Q: What does r2SCAN give for Al2 As1 B2 N3 (Cm)?
A: The lattice parameter a is 15.29 angstrom, the unit-cell parameter b is 2.627 angstrom, the c-axis lattice parameter is 4.972 angstrom, the ρ is 3.220 g/cm^3, the average nearest-neighbor distance is 1.646 angstrom and the lattice angle β of the conventional cell is 95.93 degrees.

Q: What does r2SCAN give for Mn incorporated on the vanadium sublattice (site 1 of 4) in C4 Hf1 Nb1 V2 (R3m) (8.33% Mn)?
A: The lattice parameter a is 3.101 angstrom, the c-axis lattice parameter is 59.87 angstrom, the ⟨d_NN⟩ (dopant site, 6-fold coordination) is 2.117 angstrom and the relative change in mean atomic volume is 0.009 %.

Q: What does r2SCAN give for In2 Rh1 (I4/mcm)?
A: The lattice parameter a is 6.420 angstrom and the c-axis lattice parameter is 5.916 angstrom.

Q: What does r2SCAN give for Ga incorporated on the Cd sublattice (site 1 of 3) in Cd3 Se2 Te2 Zn1 (Pmm2) (1 in 12)?
A: The lattice parameter a is 4.390 angstrom, the unit-cell parameter b is 4.402 angstrom, the c-axis lattice parameter is 12.51 angstrom, the ⟨d_NN⟩ (dopant site, 4-fold coordination) is 2.656 angstrom and the relative change in mean atomic volume is -0.174 %.

Q: What does r2SCAN give for Nb incorporated on the Mo sublattice in β-MoGe2 (1 in 9)?
A: The lattice parameter a is 3.326 angstrom, the c-axis lattice parameter is 8.231 angstrom, the ⟨d_NN⟩ (dopant site, 10-fold coordination) is 2.734 angstrom and the relative change in mean atomic volume is 0.877 %.

Q: What does r2SCAN give for Al2 Ga5 In1 N8 (P-42m)?
A: The lattice parameter a is 4.531 angstrom and the c-axis lattice parameter is 9.038 angstrom.

Task: estimate the r2SCAN result for Ge incorporated on the In sublattice (site 2 of 7) in As1 In7 P6 (R3m) (1 in 21).
Answer: lattice parameter a 4.195 angstrom, c-axis lattice parameter 71.72 angstrom, ⟨d_NN⟩ (dopant site, 4-fold coordination) 2.441 angstrom and relative change in mean atomic volume -0.350 %

Task: estimate the HSE06 result for β-Si3N4.
Answer: lattice parameter a 7.599 angstrom and c-axis lattice parameter 2.903 angstrom
Measurements on it find a = 7.608, c = 2.911 Å (hexagonal, 298 K, hexagonal form with the shorter c axis).

Task: estimate the r2SCAN result for Ni1 Si4 Ti2 Zr1 (Pm).
Answer: lattice parameter a 5.103 angstrom, unit-cell parameter b 3.689 angstrom and c-axis lattice parameter 6.313 angstrom

Q: What does r2SCAN give for Ga5AlP4As2 (Pm)?
A: The lattice parameter a is 6.771 angstrom, the unit-cell parameter b is 3.908 angstrom and the c-axis lattice parameter is 9.565 angstrom.

Task: estimate the r2SCAN result for Sc incorporated on the Y sublattice in La3 Sb4 Y1 (Cmmm) (1 in 4).
Answer: lattice parameter a 9.130 angstrom, unit-cell parameter b 12.92 angstrom, c-axis lattice parameter 4.572 angstrom, ⟨d_NN⟩ (dopant site, 6-fold coordination) 3.101 angstrom and relative change in mean atomic volume -0.805 %

Task: estimate the PBEsol result for Y2RuPt3Ga4 (P-4m2).
Answer: lattice parameter a 4.222 angstrom and c-axis lattice parameter 10.08 angstrom